Relaxed structures from a DFT study of a neutral Sn atom on Si's site in clean Si(001)-2×1, with its top layer of Sb

They can include metastable forms and reference structures, such as a clean host or a free molecule. Learned potentials proposed many of the starting structures, and made any amorphous part.

A slab (H32Sb16Si207Sn), relaxed in r2SCAN+rVV10 with the first 64 atoms held:
256
Lattice="15.3748 0 0 0 15.3748 0 0 0 32.5" pbc="T T F"
H 1.133 1.922 6
H 2.711 1.922 6
H 4.977 1.922 6
H 6.554 1.922 6
H 8.82 1.922 6
H 10.398 1.922 6
H 12.664 1.922 6
H 14.242 1.922 6
H 1.133 5.766 6
H 2.711 5.766 6
H 4.977 5.766 6
H 6.554 5.766 6
H 8.82 5.766 6
H 10.398 5.766 6
H 12.664 5.766 6
H 14.242 5.766 6
H 1.133 9.609 6
H 2.711 9.609 6
H 4.977 9.609 6
H 6.554 9.609 6
H 8.82 9.609 6
H 10.398 9.609 6
H 12.664 9.609 6
H 14.242 9.609 6
H 1.133 13.453 6
H 2.711 13.453 6
H 4.977 13.453 6
H 6.554 13.453 6
H 8.82 13.453 6
H 10.398 13.453 6
H 12.664 13.453 6
H 14.242 13.453 6
Si 0 1.922 6.968
Si 3.844 1.922 6.968
Si 7.687 1.922 6.968
Si 11.531 1.922 6.968
Si 0 5.766 6.968
Si 3.844 5.766 6.968
Si 7.687 5.766 6.968
Si 11.531 5.766 6.968
Si 0 9.609 6.968
Si 3.844 9.609 6.968
Si 7.687 9.609 6.968
Si 11.531 9.609 6.968
Si 0 13.453 6.968
Si 3.844 13.453 6.968
Si 7.687 13.453 6.968
Si 11.531 13.453 6.968
Si 0 0 8.327
Si 3.844 0 8.327
Si 7.687 0 8.327
Si 11.531 0 8.327
Si 0 3.844 8.327
Si 3.844 3.844 8.327
Si 7.687 3.844 8.327
Si 11.531 3.844 8.327
Si 0 7.687 8.327
Si 3.844 7.687 8.327
Si 7.687 7.687 8.327
Si 11.531 7.687 8.327
Si 0 11.531 8.327
Si 3.844 11.531 8.327
Si 7.687 11.531 8.327
Si 11.531 11.531 8.327
Si 1.922 0 9.681
Si 5.766 0 9.687
Si 9.609 0 9.681
Si 13.453 0 9.687
Si 1.922 3.843 9.682
Si 5.766 3.844 9.687
Si 9.609 3.844 9.681
Si 13.453 3.843 9.687
Si 1.922 7.688 9.682
Si 5.766 7.687 9.687
Si 9.609 7.688 9.681
Si 13.453 7.688 9.687
Si 1.922 11.531 9.681
Si 5.766 11.531 9.687
Si 9.609 11.531 9.681
Si 13.453 11.531 9.687
Si 1.922 1.922 11.038
Si 5.766 1.922 11.048
Si 9.609 1.922 11.038
Si 13.452 1.922 11.049
Si 1.922 5.766 11.037
Si 5.766 5.766 11.048
Si 9.609 5.766 11.037
Si 13.452 5.766 11.048
Si 1.922 9.61 11.038
Si 5.766 9.609 11.048
Si 9.609 9.609 11.038
Si 13.452 9.61 11.049
Si 1.923 13.453 11.037
Si 5.766 13.453 11.047
Si 9.608 13.453 11.037
Si 13.451 13.453 11.047
Si 0.007 1.921 12.402
Si 3.838 1.922 12.402
Si 7.693 1.922 12.402
Si 11.524 1.921 12.402
Si 0.006 5.766 12.4
Si 3.838 5.766 12.401
Si 7.693 5.765 12.402
Si 11.524 5.766 12.401
Si 0.006 9.61 12.402
Si 3.838 9.61 12.402
Si 7.693 9.609 12.402
Si 11.524 9.61 12.402
Si 0.006 13.453 12.397
Si 3.839 13.453 12.402
Si 7.693 13.453 12.401
Si 11.522 13.453 12.401
Si 3.837 0 13.762
Si 7.696 -0.001 13.761
Si 11.518 -0.001 13.761
Si 0.009 3.844 13.759
Si 3.835 3.844 13.761
Si 7.697 3.844 13.761
Si 11.52 3.844 13.761
Si 0.009 7.687 13.759
Si 3.835 7.687 13.761
Si 7.696 7.687 13.761
Si 11.52 7.687 13.761
Si 0.01 11.535 13.758
Si 3.837 11.531 13.762
Si 7.696 11.532 13.761
Si 11.518 11.532 13.761
Si 0.01 15.371 13.758
Si 5.768 0 15.103
Si 9.606 0 15.143
Si 1.922 3.844 15.138
Si 5.766 3.844 15.101
Si 9.608 3.844 15.141
Si 13.452 3.844 15.097
Si 1.921 7.687 15.138
Si 5.766 7.687 15.101
Si 9.608 7.687 15.141
Si 13.452 7.687 15.097
Si 1.922 11.535 15.137
Si 5.767 11.532 15.104
Si 9.607 11.531 15.143
Si 13.452 11.535 15.095
Si 1.922 15.371 15.137
Si 13.452 15.371 15.095
Si 13.453 1.919 16.442
Si 13.451 5.766 16.449
Si 13.453 9.613 16.442
Si 1.919 1.918 16.5
Si 5.767 1.923 16.453
Si 9.606 1.923 16.51
Si 1.922 5.766 16.507
Si 5.766 5.766 16.453
Si 9.608 5.766 16.51
Si 1.919 9.613 16.5
Si 5.767 9.608 16.453
Si 9.606 9.608 16.51
Si 1.929 13.453 16.51
Si 5.769 13.453 16.457
Si 9.607 13.453 16.512
Si 13.452 13.453 16.451
Si 3.868 1.916 17.83
Si 7.656 1.927 17.847
Si 11.565 1.918 17.83
Si 15.342 1.918 17.83
Si 3.873 5.765 17.839
Si 7.656 5.766 17.843
Si 11.561 5.766 17.839
Si 15.343 5.766 17.835
Si 3.868 9.615 17.83
Si 7.656 9.604 17.847
Si 11.564 9.613 17.829
Si 15.342 9.613 17.83
Si 3.881 13.453 17.848
Si 7.659 13.453 17.849
Si 11.559 13.453 17.841
Si 15.348 13.453 17.833
Si 3.894 0.005 19.204
Si 7.648 0.005 19.206
Si 11.575 0.003 19.196
Si 3.876 3.834 19.187
Si 11.576 3.836 19.189
Si 15.326 3.839 19.188
Si 7.643 3.85 19.211
Si 3.876 7.697 19.187
Si 7.643 7.681 19.211
Si 11.576 7.696 19.189
Si 15.326 7.692 19.188
Si 3.893 11.526 19.203
Si 7.647 11.526 19.206
Si 11.574 11.528 19.196
Si 15.337 11.533 19.191
Si 15.337 15.373 19.191
Si 1.924 0 20.467
Si 9.614 0.01 20.475
Si 1.912 3.838 20.46
Si 9.619 3.838 20.47
Si 1.912 7.693 20.46
Si 9.62 7.693 20.47
Si 1.924 11.531 20.467
Si 9.613 11.521 20.475
Si 5.746 3.832 20.637
Si 13.452 3.84 20.636
Si 5.746 7.699 20.636
Si 13.452 7.691 20.637
Si 13.458 11.536 20.632
Si 13.458 15.37 20.633
Si 5.772 0.012 20.655
Si 5.771 11.519 20.655
Si 1.925 1.921 21.793
Si 9.616 1.929 21.815
Si 1.869 5.765 21.775
Si 9.687 5.766 21.774
Si 1.925 9.61 21.792
Si 9.617 9.602 21.816
Si 1.925 13.453 21.793
Si 9.618 13.453 21.785
Si 13.462 1.913 22.025
Si 5.62 5.766 21.99
Si 13.453 5.765 22.027
Si 13.462 9.618 22.025
Si 5.765 13.453 22.033
Si 13.457 13.453 22.032
Si 5.78 1.933 22.065
Si 5.78 9.597 22.065
Si 3.643 5.766 23.249
Si 7.804 13.452 23.232
Si 0.114 1.918 23.25
Si 3.729 1.923 23.26
Si 7.822 1.925 23.3
Si 11.441 1.913 23.257
Si 0.088 5.765 23.253
Si 11.451 5.766 23.267
Si 0.114 9.615 23.251
Si 3.729 9.606 23.26
Si 7.822 9.607 23.302
Si 11.442 9.617 23.257
Si 0.115 13.452 23.253
Si 3.733 13.453 23.257
Si 11.422 13.453 23.251
Sn 7.748 5.767 23.423
Sb 0.448 -0.001 24.937
Sb 3.396 0 24.941
Sb 0.423 3.841 24.934
Sb 3.369 3.846 24.936
Sb 0.421 7.69 24.933
Sb 3.367 7.685 24.938
Sb 0.449 11.532 24.938
Sb 3.397 11.531 24.94
Sb 11.086 11.538 24.939
Sb 8.136 11.564 24.93
Sb 8.136 15.342 24.929
Sb 11.086 15.368 24.939
Sb 11.198 3.829 24.951
Sb 11.201 7.702 24.952
Sb 8.27 3.664 25.159
Sb 8.273 7.868 25.161
